Simulation summary

solid Zr(C8H9)(C7H7) (C8H9 has SMILES C=CCc1ccc[cH-]1, C7H7 has SMILES C1=CC=C[CH-]C=C1), molecular crystal, space group P21/c, 4 formula units per primitive cell, an ordered model of a disordered crystal by rev-vdW-DF2 (remark: this method missed its lab check on differences between like compounds; this functional's sublimation energies depend on the pseudopotentials) => static sublimation energy without vibrational contributions 112.9 kJ mol⁻¹, molar enthalpy of sublimation at T = 298 K, taken as the electronic sublimation energy minus 2RT 107.9 kJ mol⁻¹, cohesive energy of the crystal relative to unrelaxed molecules 118.3 kJ mol⁻¹, energy change on relaxing an isolated molecule from its crystal geometry -5.4 kJ mol⁻¹
solid Ga(C9H22N3Si)(Me)2 (C9H22N3Si has SMILES [CH2-][Si](C)(C)C1N(C)CN(C)CN1C), molecular crystal, space group P21/c, 4 formula units per primitive cell by rev-vdW-DF2 (remark: this method missed its lab check on differences between like compounds; this functional's sublimation energies depend on the pseudopotentials) => static sublimation energy without vibrational contributions 111.4 kJ mol⁻¹, molar enthalpy of sublimation at T = 298 K, taken as the electronic sublimation energy minus 2RT 106.5 kJ mol⁻¹, cohesive energy of the crystal relative to unrelaxed molecules 113.3 kJ mol⁻¹, energy change on relaxing an isolated molecule from its crystal geometry -1.8 kJ mol⁻¹